Sr3CaS4 (Cmmm), P substituting for S (next to 1 Ca and 5 Sr), 1 in 16 by AK13 (remark: doubtful: differences from other cells or methods may come from unequal k-meshes, smearings or other settings) -> largest on-site spin moment 0.348 Bohr magnetons
body-centered tetragonal In, gallium at a substitutional site (Ga_In), on 1 of 32 sublattice sites by DFT-LDA (remark: doubtful: it includes the strain energy of another functional's geometry) -> substitutional energy 0.2 eV